Crystal & Symmetry & Method & Result \\
\hline
tetragonal Ru5Sc2SiB2 & P4/mbm & DFT-r2SCAN & electron occupation of the 2p subshell per boron atom 2.4; centroid of the occupied B 2p PDOS (EF = 0) -3.89 eV \\
Y2ZrS5 & Cmcm & r²SCAN+rVV10 & electron occupation of the 4d subshell per yttrium atom 1.7; electron occupation of the 4d subshell per zirconium atom 2.5; electron occupation of the 3p subshell per sulfur atom 4.7; S 3p-band center vs. VBM (occupied states) -2.15 eV \\
trigonal Pt2MgYGe2 & P-3m1 & DFT-r2SCAN & electron occupation of the 4p subshell per germanium atom 3.2; centroid of the occupied Ge 4p PDOS (EF = 0) -3.67 eV \\
C2H4N3O4PZn & Pca21 & r²SCAN+rVV10 & electron occupation of the 3d subshell per zinc atom 9.9; Zn 3d-band center vs. VBM (occupied states) -3.74 eV; electron occupation of the 2p subshell per carbon atom 2.5; C 2p-band center vs. VBM (occupied states) -4.86 eV; electron occupation of the 3p subshell per phosphorus atom 1.1; P 3p-band center vs. VBM (occupied states) -5.02 eV \\
monoclinic Cu2Pd8V & C2/m & DFT-r2SCAN & electron occupation of the 3d subshell per vanadium atom 3.6; centroid of the occupied V 3d PDOS (EF = 0) -2.17 eV; electron occupation of the 4d subshell per palladium atom 9.3; centroid of the occupied Pd 4d PDOS (EF = 0) -2.82 eV; electron occupation of the 3d subshell per copper atom 9.8; centroid of the occupied Cu 3d PDOS (EF = 0) -2.13 eV \\
K4CoMo4O15 & P-1 & r²SCAN+U & electron occupation of the 3p subshell per potassium atom 6.0; K 3p-band center vs. VBM (occupied states) -11.41 eV; electron occupation of the 3d subshell per cobalt atom 7.1; Co 3d-band center vs. VBM (occupied states) -2.30 eV; electron occupation of the 4d subshell per molybdenum atom 3.4; Mo 4d-band center vs. VBM (occupied states) -4.13 eV \\
monoclinic BiRh2Sb & P21/c & DFT-r2SCAN & electron occupation of the 4d subshell per rhodium atom 8.5; centroid of the occupied Rh 4d PDOS (EF = 0) -2.64 eV; electron occupation of the 6s subshell per bismuth atom 1.7; centroid of the occupied Bi 6s PDOS (EF = 0) -11.50 eV; electron occupation of the 6p subshell per bismuth atom 3.1; centroid of the occupied Bi 6p PDOS (EF = 0) -3.70 eV \\
tetragonal Ga2CuRh4Cr & P4/mmm & DFT-r2SCAN & electron occupation of the 4s subshell per gallium atom 1.2; centroid of the occupied Ga 4s PDOS (EF = 0) -7.29 eV; electron occupation of the 4p subshell per gallium atom 2.2; centroid of the occupied Ga 4p PDOS (EF = 0) -3.97 eV \\
Sr2Zn4InGe3 & P-4m2 & DFT-r2SCAN & electron occupation of the 3d subshell per zinc atom 10; centroid of the occupied Zn 3d PDOS (EF = 0) -7.75 eV; electron occupation of the 5s subshell per indium atom 1.5; centroid of the occupied In 5s PDOS (EF = 0) -5.58 eV; electron occupation of the 5p subshell per indium atom 2.7; centroid of the occupied In 5p PDOS (EF = 0) -3.10 eV \\
Ca2AlSn2 & C2/m & DFT-r2SCAN & electron occupation of the 3p subshell per aluminum atom 2.3; centroid of the occupied Al 3p PDOS (EF = 0) -3.62 eV; electron occupation of the 5s subshell per tin atom 1.5; centroid of the occupied Sn 5s PDOS (EF = 0) -7.47 eV; electron occupation of the 5p subshell per tin atom 3.5; centroid of the occupied Sn 5p PDOS (EF = 0) -2.47 eV \\
rhombohedral caesium hexafluorouranate(V) & R-3 & r²SCAN+U & electron occupation of the 5p subshell per cesium atom 6.0; Cs 5p-band center vs. VBM (occupied states) -5.75 eV; electron occupation of the 6d subshell per uranium atom 1.3; U 6d-band center vs. VBM (occupied states) -4.35 eV; electron occupation of the 5f subshell per uranium atom 2.4; U 5f-band center vs. VBM (occupied states) -1.99 eV \\
monoclinic Ca2SbO2Se2 & C2/m & DFT-r2SCAN & electron occupation of the 5s subshell per antimony atom 1.5; centroid of the occupied Sb 5s PDOS (EF = 0) -8.35 eV; electron occupation of the 5p subshell per antimony atom 1.7; centroid of the occupied Sb 5p PDOS (EF = 0) -5.13 eV; electron occupation of the 2p subshell per oxygen atom 5.2; centroid of the occupied O 2p PDOS (EF = 0) -3.64 eV \\
orthorhombic AlZnAg14 & Amm2 & DFT-r2SCAN & electron occupation of the 4d subshell per silver atom 9.9; centroid of the occupied Ag 4d PDOS (EF = 0) -4.92 eV; electron occupation of the 3d subshell per zinc atom 10; centroid of the occupied Zn 3d PDOS (EF = 0) -7.69 eV; electron occupation of the 3p subshell per aluminum atom 2.8; centroid of the occupied Al 3p PDOS (EF = 0) -3.43 eV \\
trigonal Mn2CaK3Cl9 & P-3m1 & r²SCAN+U+rVV10 & electron occupation of the 3p subshell per potassium atom 6.0; K 3p-band center vs. VBM (occupied states) -12.32 eV; electron occupation of the 3d subshell per manganese atom 5.2; Mn 3d-band center vs. VBM (occupied states) -2.40 eV; electron occupation of the 3p subshell per chlorine atom 5.7; Cl 3p-band center vs. VBM (occupied states) -1.89 eV \\
Sm4Co3Ga16 & P4/mmm & DFT-r2SCAN & electron occupation of the 4p subshell per gallium atom 2.0; centroid of the occupied Ga 4p PDOS (EF = 0) -3.34 eV \\
orthorhombic Na2UO9P2 & Pna21 & DFT-r2SCAN & electron occupation of the 2p subshell per oxygen atom 4.8; O 2p-band center vs. VBM (occupied states) -2.53 eV \\